Crystal  Space group  Case  Theory  Remark  Result
bare Rh(111)  -  band of the in-plane vibration of H bonded to three Rh (the lower in wavenumber of 2 such; one mode per cell) at the reacting site before the step NMe2* + H* → HNMe2 (earlier: HNMe2 dissociates at a bond to H), 1.0 nm² cell  GGA-PBEsol  such values missed their lab check in r2SCAN+rVV10  harmonic wavenumber 764 cm-1
Ni2Al3  P-3m1  Mg on Ni's site, rich limits set by the pure elements or spontaneous vacancies, ignoring other compounds  optB86b-vdW on r²SCAN geometries  not checked against measurements  solution energy (Ni-rich, Mg from bulk Mg) 2.59 eV; solution energy (Al-rich, Mg from bulk Mg) 1.05 eV
O vacancy near the a-SiO2/monolayer-MoS2 interface  -  site with bonds to 2 Si in the amorphous SiO2 layer, 7.3 Å from interface 2, EF at the top of the monolayer MoS2 valence band, with respect to O2 molecules  HISS  one site in one model; not converged with the cell's size; not checked against measurements  formation energy (charge +2) 5.61 eV
dissociation of adsorbed CH2CHCH2 into adsorbed CH2CHCH and H on AlCl-precovered Al/Rh-terminated RhAl(110) (5.9 AlCl/nm²)  -  periodic surface cell of 1.01 square nanometres  rev-vdW-DF2  this method missed its lab check on clean surfaces' barriers; an adsorbed state may be short-lived; a lower path, on which other bonds change too, may exist; only an estimate, as no saddle converged  activation barrier from the adsorbed reactant 1.56 eV; reverse activation barrier from the separately adsorbed products 0.56 eV
P at the Mo(110)/N-terminated wurtzite AlN(000-1) coincidence interface  -  solute coverage 1 atom per 0.84 nm², 6:5 coincidence cell, 19.5° rotation, AlN strained 1.4% and -0.6%  RPBE  the same calculation in r2SCAN missed its lab check; an idealized interface, with no sites tried inside the AlN  Rice-Wang change in the work of separation per solute atom (negative if embrittling) (solute on the Mo fracture surface) -0.85 eV
gaseous AsCl2(OiPr)  -  name: dichloro(isopropoxy)arsine  G0W0@ωB97X-D3(BJ)//ωB97X-D3(BJ)  -  binding energy of occupied level 1 (counted from the highest, with levels of like energy grouped) 10.7 eV; binding energy of occupied level 2 (counted from the highest, with levels of like energy grouped) 11.0 eV; binding energy of occupied level 3 (counted from the highest, with levels of like energy grouped) 11.4 eV; binding energy of occupied level 4 (counted from the highest, with levels of like energy grouped) 11.7 eV; binding energy of occupied level 5 (counted from the highest, with levels of like energy grouped) 11.9 eV; binding energy of occupied level 6 (counted from the highest, with levels of like energy grouped) 12.3 eV
AlH(CH3) adsorbed on Al-terminated RuAl(100) precovered with 1.9 chd per nm²  -  1.61 nm² cell, chd: 1,3-cyclohexadiene  RPBE//rev-vdW-DF2  the same calculation in rev-vdW-DF2 missed its lab check on clean surfaces; the clean surface's cell may differ in width  change in adsorption energy from the clean surface (positive if weaker) 0.00 eV
bare tetragonal SrTiO3(001), TiO2-ended  -  ordered monolayer of the thiol C4H10S (R-SH → RS* + H*, R = butyl, H* on a surface anion), surface density 3.3 molecules per nm², 1 in each cell  rev-vdW-DF2  this kind of calculation missed its lab check; such changes were mostly too negative  change in work function on coating (the step in the vacuum level, with no band bending) 0.27 eV
bare W(110)  -  C atom (in C2H6Ga; bonded to 3 H and Ga) of the adsorbed product of the step GaMe3 → GaMe2* + Me*, coverage 0.88 per nm²  r²SCAN on r²SCAN+rVV10 geometries  the product may have lower forms  Bader charge of C (ground state) -0.32 e; Bader charge of C (with the core hole, counting its charge) -1.19 e; adsorbate's gain of Bader electrons with the core hole (which overstates the charge transfer) 0.67
gas-phase dissociative electron attachment e⁻ + Sn(nBu)Cl2 → SnCl2⁻ + nBu  -  -  CCSD(T)//ωB97X-D3(BJ)  not checked against measurements  thermochemical threshold energy at 0 K -0.68 eV
oxidation by H2O2 in water of the Si-C bond of SiF3-CH2SiH3, a molecular model of SiC or SiCO  -  with 3 extra water molecules treated explicitly, 1 mol L⁻¹ etchant, oxidation via a multistep mechanism  ωB97M-V/SMD//B3LYP-D4  this method missed its lab check; probably too high, as this functional overestimates saddles with a long O-O bond  electronic energy of the second transition state relative to the separated reactants (Si-O forms, C-O forms, Si-C breaks, O-O breaks and H transfer) 76.4 kJ/mol
SiH3(NMe2) adsorbed on α-cristobalite SiO2(101) with 4.9 Si-H per nm²  -  not dissociated, surface concentration 0.61E14 cm-2  r²SCAN+rVV10  -  deformation energy of the surface 0.02 eV; deformation energy of the adsorbate 0.00 eV; interaction energy of the deformed adsorbate and surface -0.35 eV; nonlocal dispersion term of the adsorption energy -0.24 eV
corundum (Al2O3)  -  hafnium–germanium complex (HfAl–GeAl), charge +1, spin 1/2, about C3 symmetry, nucleus: Al with 6 O at 1.81 to 2.03 Å, 3.77 Å from the atom with the most spin, mean of 3 alike  PBEsol on HSE06 geometries  this charge is never the stable one  quadrupole coupling eQVzz/h of ²⁷Al 3.48 MHz; net spin on the atom (in its Voronoi cell) 0.003 electrons
pristine Mo(110) after an uptake of 3.6 F atoms nm⁻²  -  recoil ejection of Mo from the surface, Mo kicked along the outward surface normal, bonded to the surface by 10 Mo-Mo and 1 Mo-F bonds, 1.43 Å beneath the topmost atom, 0.84 nm² supercell, T = 0 K  r²SCAN+rVV10 on r²SCAN geometries  the same calculation in r2SCAN missed its lab check on differences between elements' cohesive energies  frozen-atom removal energy (to take neutral Mo far away with every atom frozen) 7.58 eV
gaseous PbMe4  -  name: tetramethyllead  binary-encounter-Bethe (BEB) theory on G0W0 levels//ωB97X-D3(BJ)  not checked against measurements; too low, as an outer core shell is left out  total electron-impact ionization cross section at 10 eV 0.168 Å²; total electron-impact ionization cross section at 12 eV 1.17 Å²; total electron-impact ionization cross section at 15 eV 3.07 Å²; total electron-impact ionization cross section at 20 eV 7.45 Å²; total electron-impact ionization cross section at 30 eV 13.3 Å²; total electron-impact ionization cross section at 50 eV 17.3 Å²
non-crystalline In-Zn oxide of metal composition In:Zn = 2:1  -  metal with a share of the trapped electrons at interstitial H (charge -1; with two electrons trapped on metals)  HSE06 ΔSCF on r²SCAN geometries  not checked against measurements; a learned potential made the glass; without the cell's charged background, about 0.2 eV higher per unit of positive charge; most sites may ionize in a larger cell; some sites aren't minima in HSE06; most sites include a lasting rearrangement of the glass; most sites are probably less stable than at charge +1  core-level In 3d binding-energy shift (relative to its element's mean in the defect-free film, mean over 49 sites where that is In) -0.42 eV; core-level In 3d binding-energy shift (relative to its element's mean in the defect-free film, lowest of 49 sites where that is In) -1.25 eV; core-level In 3d binding-energy shift (relative to its element's mean in the defect-free film, highest of 49 sites where that is In) 0.14 eV; core-level In 3d binding-energy shift (relative to its element's mean in the defect-free film, mean over the 10 sites where it's bonded to 3 O) -0.25 eV; core-level In 3d binding-energy shift (relative to its element's mean in the defect-free film, mean over the 32 sites where it's bonded to 4 O) -0.44 eV; core-level In 3d binding-energy shift (relative to its element's mean in the defect-free film, mean over the 7 sites where it's bonded to 5 O) -0.56 eV
gas-phase reaction of RuCl2(CO)2 with CH4 giving the oxidative-addition product RuH(CH3)Cl2(CO)2  -  -  ωB97M-V//ωB97X-D3(BJ)  this method missed its lab check on activation energies; a lower saddle may exist  transition-state enthalpy at 298 K (relative to the separated reactants, singlet path, step 1 of 2) 14.0 kJ/mol
F-covered Si(110) with one adatom bound to each topmost Si  -  etch step F2(g) → F (on the site's neighbour Si) + F (on the site's own Si), with the surface's Si-Si parted (the first reaction of F2 near the Si-Si back bond of (*Si)(*SiF)2SiF), lateral cell size: 1.25 nm²  transition-state theory on rev-vdW-DF2//r²SCAN+rVV10  r2SCAN+rVV10 missed its lab check on barriers; another bond may react more easily  log10 of the rate of crossing the barrier in s⁻¹ (from the gas at 1 Torr, per free site, 25 °C) 3.5; log10 of the rate of crossing the barrier in s⁻¹ (from the gas at 1 Torr, per free site, 250 °C) 3.5; log10 of the rate of crossing the barrier in s⁻¹ (from the gas at 1 Torr, per free site, 600 °C) 3.7; log10 of the rate constant of crossing the barrier in s⁻¹ (from the adsorbed state, 25 °C) 11.4
Al  Fm-3m  diffusion of interstitial argon, resting state: Ar_Al + kicked-out Al  r²SCAN+rVV10 + harmonic transition-state theory on rescaled r²SCAN geometries and vibrations  not checked against measurements; the small cell strains the interstitial, raising its energy; the small cell strains the saddle, raising its energy; most of the impurity would be trapped at vacancies, so a measured diffusivity would be lower; reaching this path from the most stable site may cost more  log10 of the diffusivity in m²/s (100 °C) -16.4; log10 of the diffusivity in m²/s (400 °C) -12.2; log10 of the diffusivity in m²/s (800 °C) -10.2; activation energy of diffusion (Arrhenius slope at 400 °C) 0.70 eV; log10 of the diffusion prefactor D0 in m²/s (400 °C) -7.0
amorphous In-Zn oxide (In:Zn = 1:2)  -  O atom (of those within 4 Å) whose 1s level changes most at an O vacancy (charge 0)  r²SCAN ΔSCF  not checked against measurements; a learned potential made the glass; some sites may ionize in a larger cell; some sites aren't minima in HSE06; some sites include a lasting rearrangement of the glass  core-level O 1s binding-energy shift (relative to its element's mean in the defect-free film, mean over the 9 sites where it's bonded to 1 In and 3 Zn) -0.03 eV
amorphous In-Ga-Zn oxide (In:Ga:Zn = 1:3:2)  -  Ga atom (bonded to 4 O at 1.80 to 1.89 Å), defect-free, quenched sample 6  r2SCAN meta-GGA  such values missed their lab check; a learned potential made the glass  quadrupole coupling C_Q of ⁷¹Ga -16.9 MHz; field-gradient asymmetry η 0.82
c-In2O3  -  silicon–magnesium complex (SiIn–MgIn), charge +1, spin 1/2, on the In site with 6 O at a mean 2.18 Å and the In site with 6 O at a mean 2.19 Å, about C1 symmetry, nucleus: Mg with 5 O at 2.06 to 2.15 Å, part of the defect, 2.13 Å from the atom with the most spin  PBEsol on HSE06 geometries  a lower, rearranged state exists; the isotropic part lacks core polarization  isotropic ²⁵Mg hyperfine coupling a 2.15 MHz; axial ²⁵Mg hyperfine coupling b (A∥ = a + 2b) -0.20 MHz
InP  -  oxygen–nitrogen complex (OP–NP), charge -1, C1 but nearly Cs symmetry, local vibrational mode: the highest of 5, mainly a stretch of In-N  r2SCAN meta-GGA  -  share of the mode's kinetic energy (on the defect's N) 0.94; share of the mode's kinetic energy (on an In 2.20 Å from the defect's N) 0.03; angle of the motion from a ⟨111⟩ direction (for the defect's N) 17 degrees
SiH2I adsorbed on Si-terminated Mo3Si(110) precovered with 5.9 I per nm²  -  1.35 nm² cell  optB88-vdW//rev-vdW-DF2  the same calculation in rev-vdW-DF2 missed its lab check on clean surfaces; an adsorbed state may be short-lived  change in adsorption energy from the clean surface (positive if weaker) 1.68 eV
a-In–Ga–Zn–O with cation ratio In:Ga:Zn = 3:1:2  -  O atom (bonded to 1 In, 1 Ga and 2 Zn; to 1 In, 1 Ga and 1 Zn without the defect; 3.52 Å from the defect) at an O vacancy (charge 0; the missing O was bonded to 4 In; nearest metals In at 2.0 Å, In at 2.1 Å, In at 2.2 Å, In at 2.6 Å and Ga at 3.5 Å)  r2SCAN meta-GGA  such values missed their lab check; a learned potential made the glass; includes a lasting rearrangement of the glass  quadrupole coupling C_Q of ¹⁷O 2.46 MHz; field-gradient asymmetry η 0.87
Ruddlesden-Popper Sr4Ti3O10 with Sr-site Pb substitution (x = 2/2 per formula unit)  -  most stable configuration found, cell and ions fully relaxed, P-1 symmetry  r²SCAN+rVV10  not checked against measurements  share of O in the valence band edge 0.68; share of Pb in the valence band edge 0.28; share of Ti in the conduction band edge 0.95
a-In–Ga–Zn–O with cation ratio In:Ga:Zn = 1:2:1  -  Zn atom (bonded to 4 O; 3.92 Å from the defect) at an O vacancy (charge 0; the missing O was bonded to 2 In and 1 Ga; nearest metals Zn at 1.5 Å, Ga at 1.8 Å, In at 2.2 Å, In at 2.4 Å and In at 3.7 Å)  LAK on r²SCAN geometries  such values missed their lab check; a learned potential made the glass  quadrupole coupling C_Q of ⁶⁷Zn 17.3 MHz
amorphous La2O3 network  -  reaction La-O + HCl → La-Cl + H-O of one molecule with one La-O bond, typical-bond average, N = 3  r²SCAN+rVV10  this method missed its lab check on reaction energies; a learned potential made the glass; the search is unsure in glasses with a metal; at some sites the attacked bond doesn't fully break; at some sites it includes a lasting rearrangement of the glass  reaction energy (from the free gas and the empty glass, negative if favourable) -1.66 eV
W/o-ZrO2/W stack in short circuit ((001)-oriented Pca2_1 film, (110)-oriented metal)  -  thickness 8 cation planes, bcc W matched in-plane to the film, ideal abrupt single-domain model, P measured from the cubic fluorite reference, per outermost cation at the top interface 1/2 O taken out and 1/2 F put in, P directed at the top interface  TASK on r²SCAN+rVV10 geometries  not checked against measurements  out-of-plane electric field in the film (negative if it opposes the polarization) -0.1 MV/cm
six-coordinate site of α-AlF3(01-12)  -  reaction Al* + 3 F* + DME(g) → Al vacancy + AlF3(DME)(g) (DME = 1,2-dimethoxyethane) at a top Al atom (originally bonded to 6 F), in-plane supercell area: 1.92 nm2  rev-vdW-DF2//r²SCAN+rVV10  not checked against measurements  overall reaction energy per atom removed 3.33 eV
single F adatom on bare CoSi2(111), ending in a Si-Co-Si trilayer  -  -  RPBE  the same calculation in r2SCAN+rVV10 missed its lab check on barriers  hopping diffusion barrier in the easiest direction 1.113 eV
a Ga vacancy with added H near the interface of Al2SiO5 on GaN(0001)  -  3.5 Å into the GaN from interface 1, the Ga face, (0001), of GaN against Al2SiO5  HSE06 hybrid DFT  one site in one model; a metastable level; a broken-symmetry spin state; this method missed its lab check  transition level above valence band of GaN (+1/0) 0.70 eV